Simulation summary

With GGA-PBEsol, we obtain for NbBiBa₂O₆ in Fm3̄m a direction-averaged hole mass mh (harmonic mean) of 0.336 m₀.
Calculations on MgLa2TiO6 in P4/mmm with r²SCAN yield a direction-averaged hole mass mh (harmonic mean) of 1.013 m₀.
Calculations on Sn₂Ba₃ in P4₃2₁2 (-1.5% uniaxial strain along [001]) with PBE+D3(BJ) yield a direction-averaged hole mass mh (harmonic mean) of 0.838 m₀.
Calculations on GeSi₄C₇ in P6̄ with PBE+D3(BJ) (remark: doubtful: the gap is so narrow that the bands may be inverted) yield a direction-averaged hole mass mh (harmonic mean) of 0.132 m₀.
Calculations on CuTaS3 in Pnma (-2.25% uniaxial strain along [001], other dimensions held) with GLLB-SC (remark: doubtful) yield a direction-averaged hole mass mh (harmonic mean) of 0.755 m₀.
With GGA-PBE, we obtain for In3Al2P5 in R3m a direction-averaged hole mass mh (harmonic mean) of 0.230 m₀.
With GGA-PBE, we obtain for ZnCd₃S₄ in Pm a direction-averaged hole mass mh (harmonic mean) of 0.329 m₀.
Calculations on Zn3S2Se in P3m1 with GGA-PBEsol yield a direction-averaged hole mass mh (harmonic mean) of 0.306 m₀.